Calculated properties

## orthorhombic Ti₄PdC₂ (space group Cmcm)
r2SCAN results
(ρλ)_max (worst transport axis): 40.1 ×10⁻¹⁶ Ω m²

## Mn2PtAuSb2 (space group R3m)
r2SCAN results
(ρλ)_max (worst transport axis): 26.9 ×10⁻¹⁶ Ω m²
current spin polarisation P: 94 %

## orthorhombic NbIr (space group Pmma)
r2SCAN results
(ρλ)_max (worst transport axis): 11.4 ×10⁻¹⁶ Ω m²

## orthorhombic Sc₂GeAs (space group Cmcm)
r2SCAN results
(ρλ)_max (worst transport axis): 55.6 ×10⁻¹⁶ Ω m²